Calculated properties

Ca₃BeO [#221] | r²SCAN | bulk modulus: 52 GPa
SnGeSi₄ [#164] | r²SCAN | bulk modulus: 78 GPa
Rb₅TaTl₂As₄ [#62] | r2SCAN+rVV10 | bulk modulus: 19 GPa
LiScIrSb [F-43m] | r²SCAN | bulk modulus: 131 GPa
chalcopyrite CuInSe₂ [#122] | r²SCAN | bulk modulus: 61 GPa; vs experiment: bulk modulus = 62 GPa (chalcopyrite)
NbO₂I [#40] | r2SCAN+rVV10 | bulk modulus: 43 GPa
TaNbC2 [R-3m] | r²SCAN | bulk modulus: 325 GPa
CdInGaGeN₄ [#1] | r²SCAN | bulk modulus: 162 GPa
La₂O₂Se [#139] | r²SCAN | bulk modulus: 75 GPa
ThZr2GeO8 [C2] | r²SCAN | bulk modulus: 171 GPa
PbBi8Se [Imm2] | r2SCAN+rVV10 | bulk modulus: 36 GPa
Mn₂TiGe [#225] | r²SCAN | bulk modulus: 95 GPa
Al₄Ge [#166] | r²SCAN | bulk modulus: 84 GPa
TbReCo [#74] | r²SCAN | bulk modulus: 144 GPa
Fe₂B₅C₇ [#38] | PBEsol | bulk modulus: 246 GPa
Pd₄CdSi₃ [#31] | r²SCAN | bulk modulus: 137 GPa
(NO)(PF₆) [#205] | r2SCAN+rVV10 | bulk modulus: 29 GPa
RhAlSi₆ [#148] | r²SCAN | bulk modulus: 126 GPa
L12-ordered CoPt₃ | r²SCAN | bulk modulus: 244 GPa
TiMoSi4 [Cccm] | PBEsol | bulk modulus: 184 GPa
MoF₃ [#182] | r2SCAN+U | bulk modulus: 65 GPa
Li2MgSc4Si8O24 [C2/m] | PBEsol | bulk modulus: 75 GPa
Rb₂WO₂F₄ [#2] | r²SCAN | bulk modulus: 28 GPa
InAl₃SbAs₃ [#160] | r²SCAN | bulk modulus: 65 GPa